First-principles data

Task: estimate the HSE result for substitutional Bi complexed with substitutional S in diamond cubic Si [Fd3̄m, #227] (charge 0, spin 1/2, about Cs symmetry, nucleus: Bi with 3 Si at 2.62 Å, part of the defect, 3.82 Å from the atom with the most spin) (remark: probably depends on the cell's size; rough, as it's sensitive to the k-mesh; the isotropic part lacks core polarization).
Answer: isotropic ²⁰⁹Bi hyperfine coupling a 479 MHz and b for ²⁰⁹Bi (A∥ = a + 2b) 1.14 MHz